Computed values

Formula; Space group; Method; Remark; Mixing enthalpy with respect to P42/nmc HfO₂ and P42/nmc ZrO₂ [meV per atom]
ordered Hf₀.₅Zr₀.₅O₂; I4₁/a, no. 88; HSE; doubtful: it includes the strain energy of another functional's geometry; 0.777